Computed values

At the r2SCAN+SOC + Boltzmann transport with a constant relaxation time level, NiAs-type NiBi (P63/mmc) (r2SCAN structure) (remark: the same calculation in r2SCAN missed its lab check on Hall coefficients for a constant mean free path) shows an ordinary weak-field Hall coefficient at 295 K (negative if electron-like) (field along a) of -0.595 ×10⁻¹⁰ m³/C, an ordinary weak-field Hall coefficient at 295 K (negative if electron-like) (field along c) of -2.30 ×10⁻¹⁰ m³/C and an ordinary weak-field Hall coefficient at 295 K (negative if electron-like) (averaged over directions) of -1.16 ×10⁻¹⁰ m³/C. At the HSE06 hybrid DFT level, an N vacancy near the interface of Si3N4 on the polar faces of Al0.25Ga0.75N (0.8 Å into the Al0.25Ga0.75N from interface 2, the N face, (000-1), of Al0.25Ga0.75N against Si3N4, at a site bonded to 3 Ga + 1 Si) (remark: one site in one model; this method missed its lab check) shows an isotropic Ga-69 hyperfine coupling of the atom with the most spin (charge state +2) of 201.4 MHz. According to LAK on r2SCAN geometries, a Zn atom (bonded to 4 O; 3.65 Å from the defect) at interstitial H (charge -1; as H on metal; nearest metals In at 1.8 Å, In at 2.0 Å, Zn at 3.0 Å, Zn at 3.0 Å and Zn at 3.2 Å) in amorphous mixed oxide of indium, gallium and zinc in the atomic proportions 1:1:4 (remark: such values missed their lab check; a learned potential made the glass; usually not the lowest form at this charge; includes a lasting rearrangement of the glass) has a quadrupole coupling C_Q of ⁶⁷Zn of -23.9 MHz. At the r2SCAN ΔSCF on r2SCAN+rVV10 geometries level, a surface Al atom (bonded to 3 N, and to S of the adsorbate; level with the adsorbate-free surface's top heavy atom; Al-N 1.85 to 1.91 Å, Al-adsorbate S 2.39 Å) beside reacted EtSH (split into C2H5S (on Al) and H (on N)) on bare AlN(10-10) (coverage 1.08 per nm²) (remark: its lab check passed, but had no case like this; other products may be lower) shows a core-level Al 2p3/2 binding-energy shift (relative to the substrate's own line) of 0.91 eV, an initial-state part of the Al 2p3/2 shift (relative to the substrate's own line) of 0.90 eV and a final-state (screening) part of the Al 2p3/2 shift (relative to the substrate's own line) of 0.01 eV. At the ωB97M(2) with measured sublimation enthalpies and rev-vdW-DF2's formation energy of the solid level, the reaction TiCl4(g) + 9/2 SiH3Cl(g) → TiSi(s) + 3/2 SiHCl3(g) + 2 SiCl2(g) + 6 H2(g) (remark: the same calculation in ωB97M-V missed its lab check) shows a reaction enthalpy at 298 K of 2.06 eV. According to ωB97M-V//ωB97X-D3(BJ), the fragmentation pathway [C$_2$H$_3$Cl]⁺ → C$_2$H$_3$ + [Cl]⁺ (gas phase) (parent molecule: chloroethylene) (remark: not checked against measurements) has a dissociation energy at 0 K of 7.31 eV. At the ωB97M-V//r2SCAN+rVV10 level, the reaction [C2H5S2]* + MoO2Cl2 → Cl* + [C2H5S2]MoO2Cl at a full inhibitor layer of 1,2-ethanedithiol (bound by ethanedithiol + OH* → C2H5S2* + H2O; 2.7 per nm²), less one molecule per cell, on amorphous Al$_2$O$_3$ with 7.2 OH per 100 Å² of surface (1.11 nm² supercell) (remark: not checked against measurements; one patch of a glass that a learned potential made; the slab has a lower form) shows a transition-state energy (relative to the separated reactants) of -0.70 eV, an activation barrier (from the adsorbed state) of 0.71 eV, a reaction energy (from the separated reactants to the adsorbed products) of -1.34 eV and a reaction energy (from the separated reactants to the separated products) of -0.20 eV. According to ωB97M-V//ωB97X-D3(BJ), the gas-phase dissociative ionization e⁻ + Rh(Me-amd)(C2H4)2 → Rh(Me-amd)(C2H4) + C2H4⁺ + 2 e⁻ (Me-amd: N,N'-dimethylacetamidinato) (remark: not checked against measurements) has a thermochemical threshold energy at 0 K of 11.71 eV. At the r2SCAN+rVV10 level, one triplet O2 molecule in amorphous Si$_2$N$_2$O network (at one cell's bottleneck, in a ring of 6 Si, 5 N and 1 O atoms, centred 1.85 Å from the nearest atom of the undisturbed glass, closest contact O to N 2.36 Å) (remark: not checked against measurements; a learned potential made the glass; the search can miss sites where the gas takes an electron or reacts; for the intact gas, which may also react with the glass) shows a barrier to permeation (highest point of the easiest path through the glass, relative to the free gas) of 2.91 eV, a barrier to diffusion (highest point of the easiest path through the glass, relative to the lowest site) of 2.45 eV and a zero-point correction to the barrier to permeation of 0.06 eV. According to rev-vdW-DF2, the band of the up-and-down vibration of H bonded to three Ru (16 modes per cell) on Ru(0001), with a full layer of H in fcc hollows (1.0 nm² cell) (remark: not checked against measurements) has an infrared intensity (per cell, field normal to the surface) of 0.9 km/mol. According to HSE06 on r2SCAN geometries, a Zn atom (bonded to 4 O at 1.93 to 2.15 Å) in amorphous In-Ga-Zn oxide (In:Ga:Zn = 2:2:1) (defect-free, quenched sample 7) (remark: such values missed their lab check; a learned potential made the glass) has a quadrupole coupling C_Q of ⁶⁷Zn of 23.7 MHz. At the CCSD(T)//ωB97X-D3(BJ) level, the reaction GeH$_3$Cl(g) → GeH$_2$Cl(g) + H(g) (remark: not checked against measurements) shows a bond dissociation energy at 0 K of 3.56 eV.